[optPBE-vdW] Mn₈Nb₃Si in #156, neutral Nb monovacancy (next to 12 Mn and 4 Nb), 36-atom supercell (remark: doubtful): density of states within about 0.4 eV of the Fermi level = 1.337 states/eV per atom, spin polarisation near the Fermi level = 5.45 %, net spin moment of the cell = 3.333 μB, largest spin moment on one atom = 1.344 μB
[MS-PBEl] W₂ZrHfC₄ in #12, neutral Zr-on-W antisite defect, pure-element reservoirs, 32-atom supercell (remark: doubtful: it includes the strain energy of another functional's geometry): defect formation energy = -1.9 eV
[MACE-MPA-0 (machine-learned potential)] VTiZr₃N₅ in #44 (remark: not the ground state; without LO-TO splitting): top optical phonon = 544 cm⁻¹
[DFT-PBEsol] BaPdCuSb2 in P4/nmm (remark: doubtful): density of states within about 0.2 eV of the Fermi level = 0.354 states/eV per atom
[DFT-r2SCAN] CaCu6O8 in Fm-3m, Fe substituting for Cu, 1 in 24 (remark: doubtful: the cells may be in different spin or electronic states, so their differences needn't come from the stated change): density of states within about 0.4 eV of the Fermi level = 0.264 states/eV per atom
[DFT-PBEsol] SrAuAs in I41md, (110) surface, 12.4 Å film: electron affinity = 3.5 eV
[DFT-PBEsol] stannite ZnCu₂GeTe₄, Cu-site Nb, on 1 of 8 sublattice sites (remark: doubtful: the moment doesn't fit the electron count, so bands are partly filled on this k-mesh): theoretical gap between filled and empty levels = 0.000 eV
[WC] Mg2Ge3O8 in C2/m: theoretical band gap = 2.8 eV
[DFT-PBEsol] potassium tetrachloroferrate(III) in #14, (001) surface, t_film = 4.9 Å: largest spin moment on one atom = 3.685 μB
[DFT-PBEsol] Pt₄ScMgSi₂ in #38, Pt-site Pd (site 2 of 2), on 1 of 12 sublattice sites: substitution energy = 0.2 eV
[SevenNet-l3i5 (machine-learned potential)] Fe₂W₃MnB₄ in #38: volume = 10 Å³ per atom
[PET-MAD-S 1.6 (machine-learned potential)] CuNb₂Ti in #99, (110) surface, t_film = 6.9 Å: surface energy = 2.1 J/m²
[DFT-r2SCAN] AlZn₅Ag₄ in #123, (110) surface, t_film = 3.9 Å (remark: doubtful: the k-mesh, or the interpolation on it, may be too coarse): mean distance to the nearest neighbour = 2.727 Å, distance between the film's outermost nuclei = 2.077 Å, shortest distance between two atoms = 2.677 Å
[HSE12s] Sc2Ir6B in Fm-3m, (111) surface, 13.8 Å film (remark: doubtful: it includes the strain energy of another functional's geometry): surface energy = 2.8 J/m²
[DFT-HSE06] Pb₃Co₁₁Si₂ in #123 (remark: doubtful: it includes the strain energy of another functional's geometry): energy of formation = 0.2 eV per atom
[r2SCAN+rVV10] Al₂Ga₂BAs₅ in #160, (112̄0) surface, t_film = 5.8 Å: ionization potential = 4.9 eV
[DFT-r2SCAN] Bi₂SSeI₂, freestanding sheet (remark: doubtful): electron affinity = 4.4 eV
[HSE03] CuIrMg₄ in #123, (101) surface, t_film = 9.1 Å: density of states within about 0.2 eV of the Fermi level = 0.286 states/eV per atom
[DFT-PBEsol] Mg₃SeTe₂ in #9: volume = 31 Å³ per atom
[DFT-PBEsol] SnCuPd₂ in #123, neutral Cu monovacancy, 32-atom supercell: density of states within about 0.4 eV of the Fermi level = 0.464 states/eV per atom
[HSEsol] Zn₃Mg₃S₄Te₂ in #156, S-site Se (site 2 of 4), on 1 of 12 sublattice sites: theoretical widest gap near the Fermi level = 1.048 eV, theoretical gap between filled and empty levels = 1.048 eV
[DFT-PBEsol] LaPt4Zn2Al in R-3m, (10-10) surface, 6.2 Å film: density of states within about 0.2 eV of the Fermi level = 0.408 states/eV per atom
[DFT-HSE06] YZn2Ga2 in I4/mmm: energy of formation = -0.5 eV per atom
[DFT-PBEsol] CuY₂Ge₆ in #38, (010) surface, t_film = 8.0 Å: work function = 4.1 eV
[DFT-HSE06] Zn₂MgTe₃ in #119, (100) surface, t_film = 8.7 Å: surface energy = 0.3 J/m²
[DFT-HSE06] Hf₂AsP in #160, Hf-site Zr (site 2 of 2), on 1 of 26 sublattice sites: density of states within about 0.4 eV of the Fermi level = 0.135 states/eV per atom
[AM05] germania in #12, (001) surface, t_film = 19.6 Å: electron affinity = 5.7 eV
[DFT-r2SCAN] zinc(II) oxide in #216, O-site Br, on 1 of 16 sublattice sites (remark: doubtful): substitution energy = 3.0 eV
[r2SCAN+SOC] SnCdS₂ in #186, (112̄0) surface, t_film = 9.9 Å (remark: doubtful: it includes the strain energy of another functional's geometry): surface energy = 0.2 J/m²
[HSE12s] Li₄OBr₂ in #139, (100) surface, t_film = 5.8 Å: electron affinity = 1.8 eV
[WC] CoNb₄As in #124 (remark: doubtful: it includes the strain energy of another functional's geometry): energy of formation = -0.3 eV per atom
[DFT (LDA)] Pb₃SeTe₂ in #59, (010) surface, t_film = 9.5 Å (remark: doubtful: it includes the strain energy of another functional's geometry): surface energy = 0.3 J/m²